Simulation summary

HO2⁻-driven oxidation in aqueous medium of the Si–Ge bond in a cluster mimicking SiGe beneath a native oxide film (Si(OSiH3)(GeH3)2-GeH3), 1 M etchant, +3 explicit H2O, multi-step oxidation by ωB97M-V/C-PCM//B3LYP-D4 (remark: this method missed its lab check; no saddle was found, so a constrained structure stands in for it; in ωB97M-V/SMD it lies below a neighboring minimum, so is no barrier from that side) => free energy of the Si–O bond-forming transition state TS1 relative to the isolated reactants at 25 °C 23.1 kJ mol⁻¹
Ge-H scission by H2O (aq., Ge(SiH3)2F-H cluster for SiGe), microsolvated by 3 additional waters, in pure water, associative channel by ωB97M-V/C-PCM//B3LYP-D4 (remark: this method missed its lab check; no saddle was found, so a constrained structure stands in for it) => free energy of the Ge–O bond-forming transition state TS1 relative to the isolated reactants at 25 °C 28.6 kJ mol⁻¹
the aqueous cleavage of the Ge-O bond of Ge(OH)2F-OSiH3 (a cluster model of SiGe's oxide) by HF with H3O⁺, 3 further explicit waters, etchant at 1 mol/L, its parts already together, associative path by LC-ωPBE-D3(BJ)/SMD//B3LYP-D4 (remark: this method missed its lab check; in ωB97M-V/SMD it lies below a neighboring minimum, so is no barrier from that side) => G_rel of the Ge–F bond-forming, H-transfer transition state TS1 (25 °C, zero at separated reactants) 33.5 kJ mol⁻¹, Gibbs free energy of the second transition state (H transfer) relative to the separated reactants at 25 °C 19.9 kJ mol⁻¹, free energy ΔG at 25 °C of transition state 5 (transfer of hydrogen) relative to the free reactants 21.6 kJ mol⁻¹
aqueous HO2⁻ etch step that breaks the Si-O bond of the SiO2 model cluster SiF3-OSiH3 but not the etchant's O-O bond, 3 additional explicit H₂O, etchant at 1 mol L⁻¹, associative reaction path by DLPNO-CCSD(T)/CBS//B3LYP-D4 plus ωB97M-V/SMD solvation (remark: this method missed its lab check; no saddle was found, so a constrained structure stands in for it; in ωB97M-V/SMD it lies below a neighboring minimum, so is no barrier from that side) => free energy of the Si–O bond-forming transition state TS1 relative to the isolated reactants at 25 °C 18.9 kJ mol⁻¹
aqueous cleavage of the Si-O bond of SiF2-O in the ring SiF2O(SiH2O) (a cluster model of strained SiO2) by acid hydrolysis with H3O⁺, 3 additional explicit H₂O, etchant at 1 mol L⁻¹, associative reaction path by PBE0-D3(BJ)/SMD//B3LYP-D4 (remark: this method missed its lab check; no saddle was found, so a constrained structure stands in for it; probably too high, as the hydronium must stay beside the bond) => free energy of the Si–O bond-forming transition state TS1 relative to the isolated reactants at 25 °C 34.6 kJ mol⁻¹
Ge–H bond oxidation in GeH(GeH3)F-H (germanium cluster model) by aqueous H2O2, 1 M etchant, +3 explicit H2O, multi-step oxidation by r²SCAN-D4/SMD//B3LYP-D4 (remark: this method missed its lab check; in ωB97M-V/SMD it lies below a neighboring minimum, so is no barrier from that side) => free energy of activation from the separated reactants to the first transition state at 25 °C (Ge–O bond formation with 2 hydrogen transfers) 45.9 kJ mol⁻¹
Si–Br cleavage of SiH3-Br by F⁻ (in water), 3 additional explicit H₂O, etchant at 1 mol L⁻¹, associative reaction path by ωB97M-V/SMD//B3LYP-D4 (remark: this method missed its lab check; no saddle was found, so a constrained structure stands in for it; in ωB97M-V/SMD it lies below a neighboring minimum, so is no barrier from that side) => free energy of the Si–F bond-forming transition state TS1 relative to the isolated reactants at 25 °C 28.8 kJ mol⁻¹
the aqueous cleavage of the Si-Ge bond of SiH(GeH3)2-GeH3 (a cluster model of SiGe) by HF, 3 further explicit waters, etchant at 1 mol/L, associative path by PBE0-D3(BJ)/SMD//B3LYP-D4 (remark: this method missed its lab check; in ωB97M-V/SMD it lies below a neighboring minimum, so is no barrier from that side) => free energy of activation from the separated reactants to the first transition state at 25 °C (Si–F bond formation with 2 hydrogen transfers) 80.2 kJ mol⁻¹, ΔG(TS3, H transfer) vs. separated reactants at 25 °C 96.2 kJ mol⁻¹
Si–N bond cleavage by aqueous NH2O⁻ in the silicon nitride cluster model SiF3-N(SiH3)2, 3 additional explicit H₂O, etchant at 1 mol L⁻¹, associative reaction path by ωB97M-V/C-PCM//B3LYP-D4 (remark: this method missed its lab check; no saddle was found, so a constrained structure stands in for it; in ωB97M-V/SMD it lies below a neighboring minimum, so is no barrier from that side) => free energy of the Si–N bond-forming transition state TS1 relative to the isolated reactants at 25 °C 33.9 kJ mol⁻¹
HF2⁻-induced Si–O bond breaking in the oxidized-SiGe model compound SiF3-OGe(OH)3 in water, 3 additional explicit H₂O, etchant at 1 mol L⁻¹, associative reaction path by r²SCAN-D4/SMD//B3LYP-D4 (remark: this method missed its lab check; no saddle was found, so a constrained structure stands in for it) => free energy of the Si–F bond-forming transition state TS1 relative to the isolated reactants at 25 °C 5.6 kJ mol⁻¹
H2PO4⁻ attack on a SiF3-OSi(OH)3 cluster representing SiO2 with Si–O bond rupture in aqueous medium, 3 additional explicit H₂O, etchant at 1 mol L⁻¹, associative reaction path by ωB97M-V/C-PCM//B3LYP-D4 (remark: this method missed its lab check; no saddle was found, so a constrained structure stands in for it) => free energy of the Si–O bond-forming transition state TS1 relative to the isolated reactants at 25 °C -4.0 kJ mol⁻¹
reaction of H3O⁺(aq) with the SiO2 model cluster Si(OH)3-OSi(OH)3 that hydrolyzes the Si–O bond, 2 additional explicit H₂O, etchant at 1 mol L⁻¹, associative reaction path by ωB97M-V/C-PCM//B3LYP-D4 (remark: this method missed its lab check; in ωB97M-V/SMD it lies below a neighboring minimum, so is no barrier from that side; probably too high, as the hydronium must stay beside the bond) => G_rel of the Si–O bond-forming, H-transfer transition state TS1 (25 °C, zero at separated reactants) 71.7 kJ mol⁻¹
the aqueous cleavage of the Ge-Si bond of Ge(GeH3)(SiH3)(OH)-SiH3 (a cluster model of SiGe) by HF2⁻, 3 further explicit waters, etchant at 1 mol/L, direct path with no adduct by LC-ωPBE-D3(BJ)/SMD//B3LYP-D4 (remark: this method missed its lab check; no saddle was found, so a constrained structure stands in for it) => G_rel of the first TS (Ge-F forming, Ge-Si breaking) at 25 °C, referenced to the free reactants 163.2 kJ mol⁻¹
Si-Si bond oxidation by H2O2 in water (silicon cluster model Si(OH)F2-SiH3), 1 M etchant, +3 explicit H2O, multi-step oxidation by ωB97M-V/C-PCM//B3LYP-D4 (remark: this method missed its lab check; in ωB97M-V/SMD it lies below a neighboring minimum, so is no barrier from that side) => G_rel of the Si–O bond-forming, H-transfer transition state TS1 (25 °C, zero at separated reactants) 45.5 kJ mol⁻¹
wet-etch step in which HCl in water breaks the Ga-P bond of the GaP cluster model Ga(OH)2(H2O)-PH2, via initial addition of the incoming ligand to the metal, 1 M etchant as a preformed complex, 3 added explicit waters by PBE0-D3(BJ)/SMD//B3LYP-D4 (remark: this method missed its lab check; the vibrations don't confirm a saddle; includes the metal's uptake of water; the metal may hold too few waters) => free energy of the Ga–Cl bond-forming transition state TS1 relative to the isolated reactants at 25 °C -13.3 kJ mol⁻¹
aqueous reaction [BF2(OH)-OH]⁻ + HF (B-O bond cleavage), 3 more waters included explicitly, 1 mol dm⁻³ etchant, proceeds dissociatively by DLPNO-CCSD(T)/CBS//B3LYP-D4 plus ωB97M-V/SMD solvation (remark: this method missed its lab check; no saddle was found, so a constrained structure stands in for it) => Gibbs energy of the first transition state relative to the separated reactants (B-O breaks, 25 °C) 54.3 kJ/mol, Gibbs free energy of TS2 (B–F bond formation) relative to the separated reactants at 25 °C 62.6 kJ mol⁻¹
F⁻-induced Ge–Sn bond scission in the GeSn model cluster GeF3-SnH3 in water, 3 additional explicit H₂O, etchant at 1 mol L⁻¹, associative reaction path by r²SCAN-D4/SMD//B3LYP-D4 (remark: this method missed its lab check; no saddle was found, so a constrained structure stands in for it; in ωB97M-V/SMD it lies below a neighboring minimum, so is no barrier from that side) => free energy of the Ge–F bond-forming transition state TS1 relative to the isolated reactants at 25 °C 28.9 kJ mol⁻¹
splitting of Ge(OH)3-OGeH3 (GeO2 model cluster) at the Ge–O bond by H2O2 (its O–O bond remaining unbroken) under aqueous conditions, 3 additional explicit H₂O, etchant at 1 mol L⁻¹, associative reaction path by PBE0-D3(BJ)/SMD//B3LYP-D4 (remark: this method missed its lab check; the vibrations don't confirm a saddle) => free energy of the Ge–O bond-forming transition state TS1 relative to the isolated reactants at 25 °C 51.4 kJ mol⁻¹
Si-C bond breaking by OH⁻ in the water-solvated SiF3-CH3 cluster model of a low-permittivity organosilicate, 4 additional explicit H₂O, etchant at 1 mol L⁻¹, associative reaction path by r²SCAN-D4/SMD//B3LYP-D4 (remark: this method missed its lab check; in ωB97M-V/SMD it lies below a neighboring minimum, so is no barrier from that side) => G_rel of the Si–O bond-forming, H-transfer transition state TS1 (25 °C, zero at separated reactants) 30.9 kJ mol⁻¹
the aqueous cleavage of the Si-H bond of SiH(SiH3)2-H (a cluster model of silicon) by NH3, 3 further explicit waters, etchant at 1 mol/L, direct path with no adduct by ωB97M-V/SMD//B3LYP-D4 (remark: this method missed its lab check; no saddle was found, so a constrained structure stands in for it) => G_rel of the first TS (Si-N forming, Si-H breaking) at 25 °C, referenced to the free reactants 163.2 kJ mol⁻¹
oxidation of the Ge-H bond in the SiGe cluster model Ge(SiH3)F2-H by aqueous peracetic acid, 1 M etchant, +3 explicit H2O, multi-step oxidation by LC-ωPBE-D3(BJ)/SMD//B3LYP-D4 (remark: this method missed its lab check; in ωB97M-V/SMD it lies below a neighboring minimum, so is no barrier from that side) => G_rel of the Ge–O bond-forming, H-transfer transition state TS1 (25 °C, zero at separated reactants) 30.6 kJ mol⁻¹
attack of H2O2 on the oxidized germanium nitride surface model Ge(OH)3-NHGe(OH)3 in water that cleaves Ge–N and leaves O–O intact, 3 additional explicit H₂O, etchant at 1 mol L⁻¹, associative reaction path by ωB97M-V/SMD//B3LYP-D4 (remark: this method missed its lab check; in ωB97M-V/SMD it lies below a neighboring minimum, so is no barrier from that side) => G_rel of the Ge–O bond-forming, H-transfer transition state TS1 (25 °C, zero at separated reactants) 46.2 kJ mol⁻¹
cleavage of the Si-O bond in the hydrogen silsesquioxane model cluster SiH3-OSiH3 by aqueous HF, 3 additional explicit H₂O, etchant at 1 mol L⁻¹, associative reaction path by ωB97M-V/C-PCM//B3LYP-D4 (remark: this method missed its lab check; in ωB97M-V/SMD it lies below a neighboring minimum, so is no barrier from that side) => free energy of activation from the separated reactants to the first transition state at 25 °C (Si–F bond formation with 2 hydrogen transfers) 58.6 kJ mol⁻¹, free energy of the second transition state (2 hydrogen transfers) with respect to the isolated reactants at 25 °C 56.4 kJ mol⁻¹
the aqueous cleavage of the B-O bond of [B(OH)F2-OSiH3]⁻ (a cluster model of borosilicate glass) by F⁻, 3 further explicit waters, etchant at 1 mol/L, dissociative path by ωB97M-V/SMD//B3LYP-D4 (remark: this method missed its lab check; no saddle was found, so a constrained structure stands in for it; in ωB97M-V/SMD it lies below a neighboring minimum, so is no barrier from that side; continuum solvation is poor at so high a charge) => Gibbs energy of the first transition state relative to the separated reactants (B-O breaks, 25 °C) 124.8 kJ/mol, Gibbs free energy of TS2 (B–F bond formation) relative to the separated reactants at 25 °C 124.6 kJ mol⁻¹